Crystal & Symmetry & Theory & Result \\
\hline
Lu$_{2}$NiO$_{4}$ & P2$_{1}$/c, monoclinic & r²SCAN+U & density 9.52 g/cm³ \\
NbW$_{3}$O$_{8}$ & Fmmm, orthorhombic & r²SCAN+U & density 9.08 g/cm³; energy above competing phases 44 meV/atom \\
GaCoSb2 & #6 & r²SCAN+rVV10 & density 6.80 g/cm³; energy above competing phases 152 meV/atom; cohesive energy 3.43 eV/atom; states at Fermi level 0.33 per eV per atom \\
Ga$_{2}$C$_{2}$ON$_{4}$ & P1, triclinic & r²SCAN+rVV10 & density 3.05 g/cm³; energy above competing phases 93 meV/atom; cohesive energy 5.36 eV/atom; states at Fermi level 0.01 per eV per atom \\